| Compound | Space group | System | Method | Remark | Result |
|---|---|---|---|---|---|
| Ta2Si3C4Ge | #156 | - | PBE | - | density of states within about 0.2 eV of the Fermi level 0.462 states/eV per atom |
| Sn5CuO6 | #8 | - | PBE | - | density 5.539 g/cm³; mean distance to the nearest neighbour 2.129 Å; lattice constant a 11.54 Å; lattice constant b 5.446 Å; lattice constant c 7.423 Å; β of the conventional cell 104.5 ° |
| B2 ZnNi | - | -1.2% uniaxial strain parallel to [001] | MACE-MPA-0 (machine-learned potential) | - | lowest optical phonon at the zone centre (negative if imaginary) 211.8 cm⁻¹ |
| TiWS2Se2 | #156 | at p = 6 GPa | rev-vdW-DF2 | - | volume 18 Å³ per atom |
| Tl2HI | #123 | at p = 1 GPa | PBEsol | - | volume 26 Å³ per atom |
| TiSi2O6 | C222 | +3% biaxial strain in the (001) plane, other dimensions held | PET-OMat-S+D3(BJ) (machine-learned potential) | - | energy relative to the unstrained cell 19.52 meV/atom; mean in-plane stress, positive in tension 6.368 GPa |
| SnGeO4 | #65 | - | SevenNet-l3i5 (machine-learned potential) | without LO-TO splitting | top optical phonon 751 cm⁻¹ |
| TiHfCaBaO6 | #82 | - | LDA | - | calculated band gap 2.7 eV |